Computed values

Formula, Symmetry, Case, Functional, Result
ZnPt6Sc, "P4/mmm, no. 123", "substitutional Ag on the Zn site, 1/4 substitution", r2SCAN, lattice constant a 3.948 Å; lattice constant c 7.888 Å; mean distance from the doped site to its 12 nearest neighbours 2.808 Å; change in volume per atom 0.789 %
Sn6AuCo, "R-3, no. 148", -, PBEsol, lattice constant a 6.318 Å; lattice constant c 16.29 Å; density 8.564 g/cm³; mean distance to the nearest neighbour 2.520 Å; shortest distance between two atoms 2.481 Å
SnSi2, "P2/m, no. 10", "substitutional Al on the Si site (site 2 of 4), 1/16 substitution", r2SCAN, lattice constant a 7.167 Å; lattice constant b 4.121 Å; lattice constant c 10.10 Å; mean distance from the doped site to its 4 nearest neighbours 2.518 Å; change in volume per atom 0.870 %
hcp Ag, P63/mmc, "Pd substituting for Ag, 1 in 36", r2SCAN, lattice constant a 2.898 Å; lattice constant c 4.751 Å; mean distance from the doped site to its 12 nearest neighbours 2.885 Å; change in volume per atom -0.442 %